Crystal & Symmetry & Case & Method & Remark & Result \\
\hline
4H-carborundum & - & Ru replacing Si, 4H polytype, charge -1, spin 1/2, on the hexagonal site of Si, about Cs symmetry, nucleus: C with 3 Si at 1.83 Å and 1 Ru at 2.07 Å, 2.07 Å from the atom with the most spin & r2SCAN on HSE06 geometries & - & net spin on the atom (in its Voronoi cell) 0.080 electrons \\
Ru2Si & Pnma, No. 62 & free-standing wire, 0.93 nm across and running along [010],, 21-atom Ru14Si7 repeat unit & RPBE on rescaled r2SCAN geometries & functionals differ widely on its moments & density of states at the Fermi level 1.02 states/(eV atom) \\
Rh(EtCp)(cod) adsorbed on Rh(211) precovered with 11.2 H per nm² & - & 1.78 nm² cell, cod: 1,5-cyclooctadiene & r2SCAN+rVV10//rev-vdW-DF2 & the same calculation in rev-vdW-DF2 missed its lab check on clean surfaces; an adsorbate's ring lies on the surface, and has nearly left its metal; an adsorbed state may be short-lived; the slab's lower magnetic state isn't used & change in adsorption energy from the clean surface (positive if weaker) 0.88 eV \\
aqueous oxidation of the Si-Ge bond of Si(OH)-Ge at a corner of a ten-atom cage cut from silicon and capped with H, as on a (111) face, with Si elsewhere (a cluster model of SiGe) by peracetic acid & - & 1 M etchant, +3 explicit H2O, multi-step oxidation & ωB97M-V/SMD//B3LYP-D4 & this method missed its lab check & Gibbs energy of the reactant complex relative to the separated reactants (25 °C) 16.5 kJ/mol; Gibbs energy of the first transition state relative to the separated reactants (Si-O forms and H transfer, 25 °C) 70.8 kJ/mol; Gibbs energy of the intermediate relative to the separated reactants (adduct, 25 °C) 66.0 kJ/mol; Gibbs energy of the second transition state relative to the separated reactants (Ge-O forms, Si-Ge breaks and O-O breaks, 25 °C) 88.0 kJ/mol; Gibbs energy of the product complex relative to the separated reactants (25 °C) -420.5 kJ/mol \\
copper & Fm-3m, No. 225 & randomly distributed Co_Cu substitutional defects, c = 2.9/100 per lattice site, FM starting guess, static ions, averaged over current directions, 1/ρ = 1/ρ_↑ + 1/ρ_↓ & LDA + Kubo-Greenwood on PBEsol geometries & spin mixing could raise it severalfold; functionals differ widely on it; a cell was relaxed with other moments than it ended with & residual resistivity 5.1 μΩ cm; residual resistivity per defect concentration 1.8 μΩ cm per % of sites \\
TiN(111) with a full layer of O where the next N would be and H on 1/3 of those O & - & band of the umbrella of CH3 bonded to Si (3 modes per cell) at the reacting site after the step O-H* + SiMe3(NMe2) → O-SiMe3* + HNMe2, supercell cross-section 0.9 nm² & PBEsol & such values missed their lab check in r2SCAN+rVV10; an idealized termination; the product may have lower forms & harmonic wavenumber (intensity-weighted mean) 1206 cm-1 \\
monoclinic hafnium(IV) oxide & P21/c, No. 14 & Sn–H defect pair (Sn_Hf–H_i), overall spin moment 1 μB when the defect charge is 0, 0 μB when it is -1, metastable arrangement when it is 0 & DD-r2SCAN + one-dimensional multiphonon theory with HSE06 coupling & one charge is never the lowest (negative U); it has rearranged away from the named sites; one vibration describes it poorly; the host also self-traps holes; other routes probably dominate; depends on where the coupling is taken; such values missed their lab check badly, and real capture can be far faster & direct multiphonon capture cross-section at 300 K (hole capture at charge -1) 3.3e-18 cm² \\
H interstitial in amorphous Ga-Sn-O (Ga:Sn = 1:1) & - & charge state -1, H bonded to Sn (1.72 Å), closest O 2.50 Å away from H & r2SCAN & a learned potential made the glass; this method's wavenumbers just missed their lab check & highest harmonic wavenumber of H 1841 cm-1; Bader charge of H -0.33 e \\
α-cristobalite SiO2(101) with 4.9 single silanols per nm² & - & C atom (in C5H13OSi; bonded to 3 H and C; one of 2 alike) of the adsorbed product of the step O-SiMe2(NMe2)* + iPrOH → O-SiMe2(OiPr)* + HNMe2 (earlier: SiMe2(NMe2)2 binds at O-H and loses NMe2 as HNMe2), coverage 0.61 per nm² & r2SCAN ΔSCF on r2SCAN+rVV10 geometries & not checked against measurements; the product may have lower forms & core-level C 1s binding-energy shift (relative to C bonded to 3 H and C in gaseous iPrOH, a mean over 2 such atoms) -0.12 eV; initial-state part of the C 1s shift (relative to C bonded to 3 H and C in gaseous iPrOH, a mean over 2 such atoms) 0.74 eV; final-state (screening) part of the C 1s shift (relative to C bonded to 3 H and C in gaseous iPrOH, a mean over 2 such atoms) -0.86 eV \\
gaseous CoFCl & - & name: chlorofluorocobalt & G0W0@ωB97X-D3(BJ)//ωB97X-D3(BJ) & not checked against measurements & binding energy of occupied level 13 (counted from the highest, with levels of like energy grouped) 35.5 eV \\
β-phase Ga2O3(010), clean and reconstructed & - & recoil ejection of Ga from the surface, initial kinetic energy 15.52 eV on the Ga atom 0.29 Å beneath the highest atom (Ga-O bonds to the surface: 4), velocity 25° from the outward normal at a random open azimuth, 1.37 nm² cell, 0 K, one trajectory & r2SCAN molecular dynamics & - & rise of the Ga (at 9.76 fs) 0.57 Å; rise of the Ga (at 19.12 fs) 1.05 Å; rise of the Ga (at 29.64 fs) 1.54 Å; rise of the Ga (at 41.08 fs) 2.01 Å; rise of the Ga (at 55.33 fs) 2.57 Å; rise of the Ga (at 68.4 fs) 3.04 Å \\
α-Al2O3 & R-3c & Ca on Al's site next to Mg on Al's site, in its lowest form at each charge & HSE06 & the pair may not be bound; not checked against measurements & relaxation volume (charge -2, Fermi level at the valence band top) 17.7 Å³; relaxation volume (charge -2, Fermi level at the conduction band bottom) 1.2 Å³; slope of the formation energy with tensile biaxial strain in the (001) plane (charge -2, Fermi level at the valence band top) -701 meV/%; slope of the formation energy with tensile strain under uniaxial stress along [100] (charge -2, Fermi level at the valence band top, minimum over orientations) -259 meV/%; slope of the formation energy with tensile strain under uniaxial stress along [100] (charge -2, Fermi level at the valence band top, maximum over orientations) -234 meV/% \\
the reaction CH3N* → CH3* + N* on Al-terminated D023-ZrAl3(110) & - & - & r2SCAN+rVV10//rev-vdW-DF2 & not checked against measurements & reaction energy (each species adsorbed separately) -0.23 eV \\
cubic gallium monoarsenide & - & Nb replacing Ga, net charge +1, 1 unpaired e⁻, 1E20 defects/cc, free-carrier scattering omitted & HSE06 (partly with r2SCAN force constants) + T-matrix and Boltzmann transport & the same calculation in r2SCAN missed its lab check on dopants that give free carriers; the defect's scattering is probably a little low; leaves out scattering by the defect's spin or reorientation; from a small supercell, whose images affect the defect strongly & lattice thermal conductivity at 300 K (with only the defect's force-constant change) 28.3 W/(m K) \\
Dy-doped rutile TiO2 with 1 Dy replacing Ti and 1 interstitial H per 16 formula units & - & most stable configuration found, fully relaxed cell, P1 symmetry, parent rutile axes a ≤ b, monodomain response at 0 K and fixed strain & r2SCAN+rVV10 with PBEsol's Born charges and ε∞ & this method missed its lab check; the rutile cell can't hold a distortion that may lower it; seems to include a switch that may be irreversible; the cell is polar, so this may be a frozen ferroelectric's response; undoped rutile TiO2 comes out much too soft & permittivity between fields of ±1 MV/cm (along c) 267; polarization induced by 1 MV/cm (along c, in the stiffer sense) 16.64 μC/cm²; energy density stored at 1 MV/cm (along c, in the stiffer sense) 7.51 J/cm³; polarization induced by 1 MV/cm (along c, in the softer sense) 30.44 μC/cm²; energy density stored at 1 MV/cm (along c, in the softer sense) 11.89 J/cm³ \\
hydroxylated wurtzite ZnO(0001) with a bridging OH density of 5.6 × 10¹⁴ cm⁻² & - & C atom (in C9H21O3Ti; bonded to H, O and 2 C; C-O 1.41 Å, C-C 1.52 Å; one of 2 alike) of the adsorbed product of the step O-H* + Ti(OiPr)4 → O-Ti(OiPr)3* + iPrOH, adsorbate coverage of 0.92 per nm² & r2SCAN+rVV10 & the slab has an unscreened polarization field; the product may have lower forms & bond length C-H 1.10 Å; height above the adsorbate-free surface's top heavy atom 3.5 Å \\
a-Al2SiO5 & - & reaction Al-O + H2 → Al-H + H-O of one molecule with one Al-O bond, at one 1.87 Å bond picked as typical, with the attacked Al bonded to 5 O, and the leaving O to 4 Al at angles of 84°, 123° and 138° to the bond, with the molecule beside it, before it reacts & r2SCAN+rVV10 & a learned potential made the glass & Bader charge of the attacked Al 2.51 e; Bader charge of the leaving O -1.68 e; Bader charge of the molecule's attacking H 0.01 e; Bader charge of the transferred H -0.04 e \\
Hf0.5Zr0.5O2/SiO2/Si(001) & - & O atom (bonded to 1 Si at 1.65 Å, 1 Hf at 2.12 Å and 1 Zr at 2.43 Å; 4.7 Å from the defect's centre; 0.8 Å into the amorphous SiO2 from the SiO2/Hf0.5Zr0.5O2 interface nearest the channel's lower face) at interstitial H (charge +1; 1.2 Å into the amorphous SiO2 from the SiO2/Hf0.5Zr0.5O2 interface nearest the channel's lower face) in a stack & r2SCAN ΔSCF on HSE06 geometries & atoms' shifts narrowly missed their lab check; one small model of the interface; a final state kept from drawing electrons into an empty level & core-level O 1s binding-energy shift (relative to the same atom without the defect) 0.22 eV \\
HfB2 & P6/mmm & interstitial C, most stable site, C next to 2 B & r2SCAN & - & vibrational energy ħω of C in the fixed host (lowest of three modes) 61 meV; vibrational energy ħω of C in the fixed host (middle of three modes) 61 meV; vibrational energy ħω of C in the fixed host (highest of three modes) 181 meV \\
non-crystalline InGaZnO4 formed by cooling at 3 kelvin per picosecond & - & O atom (of a hydroxyl; neighbours Zn at 2.01 Å (which has 4 O), Zn at 2.03 Å (4 O), In at 2.19 Å (6 O); H at 1.004 Å; 1.0 Å from the defect) at interstitial H (charge +1; as a hydroxyl; nearest metals Zn at 2.4 Å, Zn at 2.4 Å, In at 2.6 Å, Zn at 2.7 Å and In at 2.9 Å) & r2SCAN with a full core hole & such values missed their lab check; a learned potential made the glass & shift of the onset of the O K-edge absorption (relative to the same atom without the defect) 1.46 eV; shift of the centroid of the O K-edge absorption (relative to the same atom without the defect) 0.88 eV \\
amorphous InGaO_x (In/Ga = 2/1) & - & metal atom (of those within 4 Å) whose 1s level changes most at an O vacancy (charge +2) & LAK on r2SCAN geometries & such values missed their lab check, which had only other elements; a learned potential made the glass; some sites include a lasting rearrangement of the glass & size of the quadrupole coupling C_Q of ¹¹⁵In (mean over 21 sites where that is In) 265 MHz; size of the quadrupole coupling C_Q of ¹¹⁵In (lowest of 21 sites where that is In) 71 MHz; size of the quadrupole coupling C_Q of ¹¹⁵In (highest of 21 sites where that is In) 465 MHz; scatter (1σ) of the size of the quadrupole coupling C_Q of ¹¹⁵In (over 21 sites where that is In) 86 MHz; size of the quadrupole coupling C_Q of ¹¹⁵In (mean over the 4 sites where it's bonded to 4 O) 332 MHz; size of the quadrupole coupling C_Q of ¹¹⁵In (mean over the 12 sites where it's bonded to 5 O) 274 MHz \\
diamond-cubic germanium & - & Cd at a substitutional site, at the measured lattice, charge 0, spin 1, about C3v symmetry, nucleus: Ge with 4 Ge at 2.41 to 2.45 Å, 2.41 Å from the atom with the most spin, mean of 3 alike & PBEsol on HSE06 geometries & probably depends on the cell's size; sensitive to the k-mesh & net spin on the atom (in its Voronoi cell) 0.012 electrons \\
antipolar Pbca polymorph of HfO2 co-substituted with gadolinium (12.5% of metal sites) and silicon (6.25% of metal sites) and compensated by oxygen vacancies (3.12% of oxygen sites) & - & stress-free, Hf26Gd4Si2O62 SQS supercell, one configuration & HSE06 on r2SCAN+rVV10 geometries & not checked against measurements; the polar phase is strongly distorted & energy relative to the polar Pca21 phase 14.0 meV per formula unit \\
amorphous InZnO_x (In/Zn = 5/1) & - & O atom (bonded to 3 In and 1 Zn; 3.03 Å from the defect) at an O vacancy holding two H (charge 0; as two H on metals; the missing O was bonded to 3 In; nearest metals In at 1.8 Å, In at 2.3 Å, In at 2.4 Å, In at 3.1 Å and In at 3.3 Å) & r2SCAN & not checked against measurements; a learned potential made the glass; with the core hole its sign may differ & initial-state O 1s binding-energy shift (relative to its element's mean in the defect-free film) -0.16 eV; initial-state O 1s binding-energy shift (relative to the same atom without the defect) -0.04 eV \\
amorphous indium gallium zinc oxide with an atomic ratio of In:Ga:Zn = 1:2:1 & - & Ga atom (bonded to 4 O; 3.30 Å from the defect) at an O vacancy holding two H (charge 0; as two H on metals; the missing O was bonded to 1 In, 1 Ga and 1 Zn; nearest metals Zn at 1.8 Å, Ga at 2.1 Å, In at 2.6 Å, Ga at 3.1 Å and Ga at 3.2 Å) & HSE06 on r2SCAN geometries & such values missed their lab check; a learned potential made the glass & quadrupole coupling C_Q of ⁷¹Ga 9.9 MHz \\
gas-phase protolysis Pt(CH3)CpCl2 + HCl → PtCpCl3 + CH4 & - & - & ωB97X-D3(BJ) & - & activation entropy at 298 K and 1 bar (from separated reactants, singlet path) -127.2 J/(mol K); zero-point contribution to the activation enthalpy (from separated reactants, singlet path) 7.2 kJ/mol \\
the gas-phase dissociative ionization e⁻ + Sb(NEtMe)2(OH) → Sb(NEtMe)2 + OH⁺ + 2 e⁻ & - & - & PBE0-D3(BJ)//ωB97X-D3(BJ) & not checked against measurements & thermochemical threshold energy at 0 K 16.48 eV \\
1st intermediate of aq. Si-O cleavage by H3PO4 (SiF3-OSi(OH)3, cluster model for SiO2) & - & 2 further explicit waters, etchant at 1 mol/L, associative path; at this point: adduct & ωB97M-V/SMD//B3LYP-D4 & - & Si-O Wiberg bond order (bond to the leaving group) 0.68; intrinsic atomic orbital charge on the central Si 2.04 e; intrinsic atomic orbital charge on the leaving O -1.02 e \\
the aqueous equilibrium [RuO(OH)4] + H3PO4 ⇌ [RuO2(H2PO4)(OH)(H2O)] + H2O & - & ligand, in any protonation state: phosphate & PBE0-D3(BJ)/SMD//B3LYP-D4 with 12 explicit outer waters & not checked against measurements, and ωB97M-V/SMD's mean absolute error on binding constants is 2.5 log units; a structure keeps a stray imaginary mode; a closed shell was kept, though an open one is lower & log10 of the equilibrium constant at 25 °C -0.6 \\
Ta4N3 & I4/mmm & interstitial F, most stable site, F taken from F2 gas & RPBE on rescaled r2SCAN geometries & not checked against measurements & solution energy (without zero-point energy) 0.52 eV; solution energy (with zero-point energy from r2SCAN) 0.55 eV \\
Si0.5Ge0.5(100)-2×1 passivated with one hydrogen atom per dimer atom & - & recoil ejection of Si from the surface, kick along the outward normal to the Si atom, which has 3 Si-Ge and 1 Si-Si bonds to the surface and lies 2.69 Å below the highest atom, 1.22 nm² cell at 0 K & r2SCAN molecular dynamics & not checked against measurements & outward kinetic energy left to the Si once it has escaped (estimated after a recoil of 11.6 eV) 0.25 eV; outward kinetic energy left to the Si once it has escaped (estimated after a recoil of 12.24 eV) 1.08 eV \\
Si(110), with one F on each top Si atom & - & etch step (*Si)SiF3 + Cl(g) → *Si• + SiClF3(g) (Cl• breaking the last Si-Si back bond; once the site has reacted with 2 F2), 1.25 nm² cell & transition-state theory on HSE06-D3(BJ)//r2SCAN+rVV10 & this method missed its lab check on barriers; a barrierless path may exist; semilocal DFT tends to lower or remove radicals' barriers & log10 of the rate constant of crossing the barrier in s⁻¹ (from the adsorbed state, 25 °C) 4.2 \\